First-principles data

MACE-MPA-0 (machine-learned potential) predicts that Cd2LaTaN4 (space group I-4m2, No. 119) has a volume of 14 Å³/atom.

rev-vdW-DF2 gives WMoS3Se (space group P3m1, No. 156) (+3% uniaxial strain along [1-100]) a hole mass (harmonic mean over directions) of 0.800 m_e, an energy relative to the unstrained cell of 10.27 meV/atom and a uniaxial stress, positive in tension of 5.709 GPa.